Simulation summary

| Formula | Case | Method | Remark | Result |
|---|---|---|---|---|
| O vacancy near the interface of nitrided SiO2 on 4H-SiC(11-20) | at a depth of 3.4 Å in amorphous SiO2 from interface 1, 2-fold coordinated by Si | HSE06 | one site in one model | net spin moment (charge state +1) 1 μB; shortest distance across the vacancy, Si-Si (charge state +1) 3.14 Å; largest Hirshfeld spin of one atom, on Si (charge state +1) 0.38 μB |
| interstitial O near the interface of amorphous HfO2 on amorphous InGa3Zn2O8 | 1.1 Å into the amorphous InGa3Zn2O8 from interface 1, bonded to 1 Hf + 1 O at charge +2, bonded to 1 Ga + 1 Hf + 1 In at charge -2 | HSE06 | one site in one model | net spin moment (charge state -1) 1 μB; length of the O atom's shortest bond, to Hf (charge state -1) 2.085 Å; intrinsic atomic orbital (IAO) charge of the O atom (charge state -1) -0.48 e; largest Hirshfeld spin of one atom, on O (charge state -1) 0.80 μB |